DFT (r2SCAN) predicts that Y6Mg5Bi [Immm] has a spectral width of the indefinite-permittivity range of 0.00 eV and an average imaginary part of the interband relative permittivity (800–2500 nm) of 27.